Computed values

α-tungsten monoboride (I41/amd, no. 141)
functional: LDA
near-Fermi-level density of states (DOS, window half-width ≈ 0.2 eV): 0.300 states/eV per atom

ordered Hg0.25Zn0.75S (P3m1, no. 156), +2% biaxial strain in the (10-10) plane, other dimensions held
functional: PBEsol
mean nearest-neighbour (NN) spacing: 2.378 Å
distance from mercury to the closest atom in its first coordination shell: 2.529 Å
longest center-to-vertex distance in the Hg coordination polyhedron: 2.540 Å

SrAl2HfO6 (Imm2, no. 44), at 3 GPa
functional: PBE
lattice parameter a: 5.341 Å
lattice constant b: 7.454 Å
lattice parameter c: 5.230 Å
ρ: 6.636 g/cm3
mean nearest-neighbour (NN) spacing: 1.961 Å
⟨d⟩ from the Hf site to its 5 NNs: 2.109 Å

2H-Si0.5Ge0.5
functional: Tersoff (force field)
Voigt–Reuss–Hill shear modulus: 56.95 GPa
Hill-averaged Young's modulus: 140.1 GPa
ΔE relative to the ZB phase: 0.00 meV per atom

PtPdSi2 (Pmn21, no. 31), -1% uniaxial strain along [100]
functional: PBEsol
longest center-to-vertex distance in the Pt coordination polyhedron: 2.889 Å
average transverse strain: 0.402 %

TaNbV2O10 (Pm, no. 6), -1.2% biaxial strain in the (100) plane
functional: HSE06
calculated Eg (direct): 3.530 eV

Sr2Co2SnO7 (P-421m, no. 113)
functional: PBE+U
largest local magnetic moment (spin contribution): 2.940 μB

ScCu2AlO4 (P-3m1)
functional: PBE
E_form: -2.16 eV per atom

sodium tantalate (R-3, no. 148)
functional: LDA
CBM effective mass: 1.88 m₀

MoPAs (Cm), +2.4% uniaxial strain along [100]
functional: r2SCAN
lattice parameter a: 9.010 Å
lattice constant b: 3.238 Å
lattice parameter c: 7.635 Å
ρ: 6.965 g/cm3
mean nearest-neighbour (NN) spacing: 2.475 Å
distance from molybdenum to the closest atom in its first coordination shell: 2.482 Å

Al6Ga2P7N (Cm, no. 8), +1.5% shear strain between [001] and [010]
functional: HSE06@PBE
calculated Eg (direct): 1.322 eV

defect pyrochlore silver tantalate, +2.4% biaxial strain in the (110) plane
functional: PBE
remark: doubtful
harmonic average of the effective mass of holes over crystal directions: 1.104 m₀

La2ScFeO6 (P4/mmm, no. 123), at 6 GPa
functional: LDA
remark: doubtful
largest local magnetic moment (spin contribution): 1.956 μB

Li3Ag3Sn2 (R3m), -1% uniaxial strain along [1-100]
functional: r2SCAN
lattice parameter c: 22.79 Å
ρ: 6.798 g/cm3
mean nearest-neighbour (NN) spacing: 2.816 Å
distance from tin to the closest atom in its first coordination shell: 2.799 Å
longest center-to-vertex distance in the Sn coordination polyhedron: 3.346 Å
average transverse strain: 0.484 %

lanthanum yttrium oxide (P3m1, no. 156), -1.2% biaxial strain in the (0001) plane
functional: HSE06@PBE
calculated band gap: 5.94 eV

h-boron nitride, +1.5% uniaxial strain along [0001], other dimensions held
functional: non-SCC DFTB+LJ (tight binding)
CBM effective mass: 0.59 m₀

Cs4HgCdTe2 (R-3m), +1% biaxial strain in the (0001) plane
functional: PET-OMAD-S (machine-learned potential)
volume: 43.1 A^3/atom

Ti4Co5Ni (P4/mmm, no. 123), +0.5% biaxial strain in the (110) plane
functional: PBEsol
out-of-plane strain normal to (110): -0.406 %

ordered Zr0.5Hf0.5N (Pmmn, no. 59), -1.5% uniaxial strain along [010]
functional: PBE
calculated band gap: 0.00 eV

Ta2MoCo9 (R3m, no. 160), -0.8% biaxial strain in the (0001) plane
functional: LDA
volume: 11.0 A^3/atom

K2TaNbO6 (R3m), +2.25% biaxial strain in the (0001) plane, other dimensions held
functional: PET-OMat-S (machine-learned potential)
ΔE vs. the undeformed cell: 11.20 meV per atom
average in-plane stress (tensile positive): 5.505 GPa

ordered Cd0.2Zn0.8Se (I-4m2, no. 119), +2.4% biaxial strain in the (001) plane
functional: PBE
CBM effective mass: 0.08 m₀

ordered LiCl0.75Br0.25 (R-3m, no. 166), at 4 GPa
functional: PBEsol
calculated band gap: 5.27 eV

DyCo12B6 (R-3m, no. 166)
functional: PBE
volume: 9.9 A^3/atom